Simulation summary

Compound & Case & Functional & Remark & lg(k/s⁻¹) per bond from Eyring theory at 80 °C and c(etchant) = 1 mol/L \\
\hline
aqueous cleavage of the Si-Si bond of Si(OH)3-SiH2CH3 (a cluster model of carbon-doped silicon) by OH⁻ & 3 further explicit waters, etchant at 1 mol/L, associative path & PBE0-D3(BJ)/SMD//B3LYP-D4 & this method missed its lab check; the change with temperature is unreliable; B3LYP-D4 and ωB97M-V disagree, so the saddle may be misplaced & 4.4 \\